Sb_2/TaC(100) (clean surface), most favorable stacked or standing-up configuration by r²SCAN+rVV10 -> shortest Sb-Sb distance within the cluster 2.60 Å, shortest distance to a surface C atom 2.95 Å, net Bader charge on the cluster -0.34 e, net Hirshfeld spin moment on the cluster 0.9 μB, adhesion energy against the free cluster frozen in this shape (positive if bound) 1.36 eV
a 3-atom Sb cluster on bare CoSi2(111), ending in a Si-Co-Si trilayer, lowest flat-lying form by r²SCAN+rVV10 -> shortest Sb-Sb distance within the cluster 3.05 Å, shortest distance to a surface Co atom 2.56 Å, net Bader charge on the cluster 0.43 e, net Hirshfeld spin moment on the cluster 0.0 μB, adhesion energy against the free cluster frozen in this shape (positive if bound) 7.13 eV
Sb3 adsorbed on single-layer 1T-SnS₂, most stable flat-lying geometry by r²SCAN+rVV10 -> shortest Sb-Sb distance within the cluster 2.72 Å, shortest distance to a surface S atom 2.73 Å, net Bader charge on the cluster 0.63 e, net Hirshfeld spin moment on the cluster 0.0 μB, adhesion energy against the free cluster frozen in this shape (positive if bound) 1.08 eV